Simulation summary

O vacancy with 2 N in place of 2 O beside it near the interface of amorphous HfO₂ on amorphous In₃GaZn₂O₈, within non-crystalline HfO₂, 0.1 Å from interface no. 1 by HISS (remark: one site in one model; a metastable level in HSE06; the glass itself may hold the carrier; a nearby site is lower; a lower state of another sort isn't counted; the defect moves or rebonds away from this site; includes a wider rearrangement of the stack; the same calculation in HSE06 missed its lab check) -> +2/+1 CTL referenced to the VBM of amorphous In₃GaZn₂O₈ 2.78 eV
S at the fcc Cu Σ17(410)[001] symmetric tilt grain boundary, solute in its most stable interstitial site, area per solute 0.79 nm² by r2SCAN (remark: this method missed its lab check) -> E_seg relative to a substitutional site in bulk Cu (negative if bound) -0.63 eV
amorphous In-Ga-Zn oxide (In:Ga:Zn = 1:1:4), Zn atom (bonded to 4 O at 1.88 to 2.04 Å), defect-free, quenched sample 4 by r2SCAN with semicore states (remark: such values missed their lab check; a learned potential made the glass) -> C_Q(⁶⁷Zn) 24.7 MHz
adsorbed SiH₂Br on Mo(110) by optB88-vdW//rev-vdW-DF2 (remark: the same calculation in rev-vdW-DF2 missed its lab check; some starts fell apart, so it may be short-lived) -> E_form (ref. SiH₄(g), HBr(g), H₂(g)) -2.88 eV
substitutional H on an O site in amorphous indium zinc oxide (In/Zn = 1/5), site average by HISS (remark: a learned potential made the glass; not checked against measurements) -> min. hopping barrier (single hop), H moving among metals, charge state +1 1.29 eV
a-InGaZnO₄, In atom (bonded to 5 O; 3.10 Å from the defect) at an O vacancy holding one H (charge -1; as H on metal; the missing O was bonded to 3 In; nearest metals In at 1.9 Å, In at 2.0 Å, In at 2.2 Å, Zn at 3.0 Å and In at 3.1 Å) by r2SCAN (remark: not checked against measurements; a learned potential made the glass; it may ionize in a larger cell; metals trap two of the electrons, and in HSE06 such forms are almost never as stable as charge +1; without the cell's charged background, about 0.2 eV higher per unit of positive charge; with the core hole its sign may differ) -> In 1s binding energy shift without final-state effects, relative to the In average in the defect-free film -0.13 eV, initial-state In 1s core-level binding energy shift relative to the same atom in the defect-free structure 0.04 eV
wurtzite GaN co-doped with Mg (25% of cation sites) and Sn (25% of cation sites), unstressed, disorder represented by a single Ga₂₄Mg₁₂Sn₁₂N₄₈ quasirandom cell by r2SCAN+rVV10 (remark: not checked against measurements) -> piezoelectric coupling coefficient kt^2 4.8 %
an adatom of P on free-standing monolayer phosphorene by rev-vdW-DF2 (remark: not checked against measurements) -> binding energy of the free neutral atom to the sheet (positive if bound) 2.16 eV
amorphous indium gallium zinc oxide with an atomic ratio of In:Ga:Zn = 1:2:1, O atom (bonded to 1 In, 2 Ga and 1 Zn; 2.53 Å from the defect) at interstitial H (charge +1; as a hydroxyl; nearest metals Ga at 2.4 Å, Ga at 2.4 Å, Zn at 2.4 Å, Ga at 2.7 Å and Zn at 2.8 Å) by LAK on r2SCAN geometries (remark: such values missed their lab check; a learned potential made the glass; the sign means little, as η is near 1) -> ¹⁷O quadrupolar coupling constant C_Q -2.66 MHz
CO₂* dissociation to CO* + O* over O-precovered (12.1 nm⁻²), Si-terminated tetragonal MoSi₂(112), slab area 1.24 × 10⁻¹⁴ cm² per cell by harmonic transition-state theory on RPBE//rev-vdW-DF2 (remark: the surface itself rearranges; the layer has a lower arrangement that the search missed; the barrier may be too high, as the path starts above the reactants' lowest state; the layer rearranges into a higher form than its reference, and a lower one may exist; may include a further rebuilding of the surface) -> log10 of the forward rate constant in s⁻¹ at 200 °C 0.4, log10 of the forward rate constant in s⁻¹ at 300 °C 2.6, log10 of the forward rate constant in s⁻¹ at 400 °C 4.2
SrTiO₃–CaHfO₃ perovskite superlattice with (111) orientation, repeating sequence of 1 then 1 cation planes, unstressed cell by PBEsol (remark: not checked against measurements) -> ΔEf w.r.t. 0.5 SrTiO₃ + 0.5 CaHfO₃ (both perovskite) 122.0 meV per formula unit
two-atom system of uncharged Ar and Zr in free space, lowest-lying electronic state obtained by scalar-relativistic r2SCAN -> E(HOMO) at a distance of 2 Å -3.26 eV, E(HOMO) at a distance of 2.2 Å -2.70 eV, E(HOMO) at a distance of 2.4 Å -2.82 eV, E(HOMO) at a distance of 2.6 Å -2.93 eV, E(HOMO) at a distance of 2.8 Å -3.02 eV, E(HOMO) at a distance of 3 Å -3.08 eV
O-site Cl dopant in amorphous InGaZnO (In/Ga/Zn = 5/1/6), charge -1, as a chloride ion, with two electrons trapped near it, with Cl bonded to Zn at 2.26 Å, Zn at 2.32 Å, Zn at 2.37 Å, Zn at 2.53 Å by r2SCAN (remark: a learned potential made the glass; in a larger cell the conduction band may take its electrons) -> largest harmonic vibrational wavenumber with only the defect atoms free to move 304 cm⁻¹, AIM charge q(Cl) of that atom -0.64 e
gas-phase dissociation Y(OMe)3⁻ → Y(OMe)2⁻ + OCH3 by ωB97M-V//ωB97X-D3(BJ) (remark: not checked against measurements) -> ΔE_diss(0 K) 4.27 eV
water attack on the SiN_x model cluster SiF₃-NHSiH₃ in the aqueous phase with rupture of the Si–N bond, associative mechanism, in pure water, 3 extra water molecules treated explicitly by ωB97M-V/SMD//B3LYP-D4 (remark: this method missed its lab check) -> electronic energy ΔE of the third reaction intermediate (adduct) measured from the separated reactants -73.4 kJ/mol, electronic energy of the post-reaction complex with respect to the separated reactants -104.8 kJ/mol
free-standing (010) slab of polar orthorhombic (Pca21) ZrO₂ with 6 cation layers, polarization along c, H₂O adsorbed on both sides, 1 per side per 27 Å² surface cell by r2SCAN+rVV10 (remark: this method missed its lab check) -> surface energy σ (mean of both faces, relative to the crystal and free H2O at 0 K) 0.94 J m-2, reaction energy per H₂O taken up by the bare film (negative if exothermic) -1.935 eV
pyridine adsorbed on bare hexagonal La2O3(0001), coverage 0.83 per nm², intact by r2SCAN+rVV10 -> adsorption energy (negative if bound) -0.85 eV
sapphire (aluminium oxide), phosphorus substituting for aluminum (P_Al), charge +1, spin 1/2, about C3 symmetry, nucleus: O with 4 Al at 1.85 to 1.97 Å, 4.88 Å from the atom with the most spin, mean of 3 alike by DD-PBE0 on HSE06 geometries (remark: this charge is never the stable one) -> a_iso(¹⁷O) -3.81 MHz, anisotropic ¹⁷O hyperfine coupling constant b (A∥ = a + 2b) -0.86 MHz, electric quadrupole interaction constant eQV_zz/h of O-17 2.57 MHz, N↑ − N↓ in the atom's Voronoi cell 0.005 electrons
Al (aluminium) (Fm-3m, #225), freestanding NW (wire axis ∥ [111], D = 1.58 nm), 85 atoms per unit cell, T = 300 K, transport along the wire axis by RPBE on rescaled r2SCAN geometries (remark: not checked against measurements) -> conductance in the ballistic limit 21.4 G₀, ballistic electrical conductance divided by cross-section area 0.819 ×10¹⁵ S/m², ballistic G/A as a fraction of the bulk value 0.561, conductivity normalised by its bulk value at the same constant τ 0.331
amorphous SiO₂ with 4.1×10¹⁴ OH/cm², reaction O-H* + Hf(NEtMe)4 → O-Hf(NEtMe)3* + HNEtMe (Hf(NEtMe)4 = tetrakis(ethylmethylamido)hafnium) at a full inhibitor layer of acetic acid (bound by AcOH + OH* → C2H3O2* + H2O; 3.4 per nm²), less one molecule per cell,, 1.45 nm² slab cell, gas phase at 10 Pa by transition-state theory on HSE06-D3(BJ)//r2SCAN+rVV10 (remark: not checked against measurements; from a constrained structure, not a true saddle; one patch of a glass that a learned potential made; the slab has a lower form; with estimated vibrations) -> activation energy for reaction out of the adsorbed state from the Arrhenius equation at 250 °C 0.14 eV, log10 of the first-order rate constant for reaction of the adsorbed species, in s⁻¹, at 250 °C 11.8, log10 of the back-reaction rate constant in s⁻¹ at 250 °C -1.4, log10 of the reactive sticking probability at 250 °C -5.6
single Co adatom on clean RuAl(110) by rev-vdW-DF2 (remark: the same calculation in r2SCAN+rVV10 missed its lab check on barriers) -> Ed (hopping, easiest direction) 0.687 eV
antipolar Pbca Hf₀.₅Zr₀.₅O₂ co-doped with 6.25% La and 3.12% Si on the cation sublattice and charge-compensated by 1.56% vacancies on the O sublattice, unstressed, disorder represented by a single Zr₁₅Hf₁₄La₂SiO₆₃ quasirandom cell by r2SCAN+rVV10 (remark: not checked against measurements) -> relative energy with respect to the ferroelectric Pca2_1 phase -4.1 meV per formula unit
neutral Si–O bond hydrolysis in Si(OH)₃–OSi(OH)₃ (SiO₂ cluster model) in water, 1 further explicit water, in pure water, associative path by ωB97M-V/SMD//B3LYP-D4 (remark: this method missed its lab check) -> gas-phase electronic contribution to ΔG‡ at 25 °C 40.1 kJ/mol, solvation contribution to the Gibbs free energy of activation (implicit solvent, 25 °C) 5.1 kJ/mol, ZPE correction to the activation free energy at 25 °C 14.4 kJ/mol, thermal enthalpy part of the Gibbs energy barrier at 25 °C -10.1 kJ/mol, entropic contribution (−TΔS‡) to the Gibbs free energy of activation at 25 °C 58.4 kJ/mol
loss of H⁻ from RuO₂H₂ on gas-phase electron attachment to leave neutral RuO₂H by B2GP-PLYP-D3(BJ)//ωB97X-D3(BJ) (remark: not checked against measurements) -> thermodynamic energy threshold E_thr at 0 K 2.50 eV